Simulation summary

compound, symmetry, system, method, remark, lowest stable defect charge state [e]
zinc-blende InSb, F-43m, molybdenum interstitial defect (Moᵢ), r2SCAN+rVV10 with HSE06 band edges, a lower state may be missing; a further charge may be stable; this method missed its lab check, 0.00
Si₂ON₂, Cmc2₁, rhenium substituting for silicon (Re_Si), HSE06, a charge may not be stable; the carriers may be the host's own, -4
ordered Sc₀.₁₂₅Al₀.₈₇₅N, Cm, "ruthenium interstitial defect (Ruᵢ), alloy with ordered site occupancies", DD-RSH-CAM, a lower state may be missing; this method missed its lab check, -2
2H-MoSe₂, -, rhenium substituting for molybdenum (Re_Mo), HSE06, a charge may not be stable, -1
cadmoselite (CdSe), -, germanium substituting for selenium (Ge_Se), r2SCAN+rVV10 with HSE06 band edges, a further charge may be stable, -1
alpha-Al2O3, R-3c, Sb on Al's site, r2SCAN with HSE06 band edges, a charge may not be stable; a further charge may be stable, -4
ferroelectric LiNbO3, R3c, Zn on Nb's site, DD-RSH-CAM, a further charge may be stable, -3
ZrO2, Pca21, Mo on Zr's site, DD-RSH-CAM, the carriers may be the host's own; a charge may not be stable; a further charge may be stable, -4
B-Ta₂O₅, C2/c, tungsten substituting for tantalum (W_Ta), r2SCAN with HSE06 band edges, a charge may not be stable, -3
cubic Dy₂O₃, -, sulfur substituting for oxygen (S_O), DD-RSH-CAM, a further charge may be stable; a charge may not be stable, -2
alpha-Ga₂O₃, -, yttrium substituting for gallium (Y_Ga), HSE06, a further charge may be stable, 0.00
In4AsP3, P-43m, "interstitial Ta, an ordered alloy", DD-RSH-CAM, a lower state may be missing; this method missed its lab check, 0.00
alpha-AlF₃, R-3c, nitrogen interstitial defect (Nᵢ), HSE06, a lower state may be missing; the guest may have taken a host atom's site; a further charge may be stable; this method missed its lab check, -3
wurtzite BeO, -, nickel substituting for beryllium (Ni_Be), DD-RSH-CAM, this method missed its lab check, -2
Al₇BN₈, Cm, "tantalum substituting for aluminum (Ta_Al), ordered alloy, Wyckoff position 4b, coordinated by 4 N at an average distance of 1.90 Å", DD-RSH-CAM, the carriers may be the host's own; a charge may not be stable; a further charge may be stable, -3
h-BN, P6₃/mmc, tungsten interstitial defect (Wᵢ), HSE06, a lower state may be missing; this method missed its lab check, 0.00